## Σ67 (337)[1-10] symmetric tilt grain boundary in rock-salt TiC
r2SCAN results
remark: not checked against measurements
work of separation to the crystal's plain, relaxed faces: 6.23 J/m²
work of cleaving the perfect crystal on the boundary's planes: 8.41 J/m²